{"formula": "Pd2AuAgSn4", "sg": "P2/m", "case": "neutral Sn vacancy (next to 2 Ag, 1 Au and 3 Pd), 32-atom cell", "xc": "DFT-HSE06", "N(E) within ~0.4 eV of EF [states/eV per atom]": 0.337}
{"formula": "Pt3AgCu2Al2", "sg": "Pmmm", "case": "neutral missing Al atom, 32 atoms per supercell", "xc": "r2SCAN+D3(BJ)+SOC", "N(E) within ~0.4 eV of EF [states/eV per atom]": 0.242}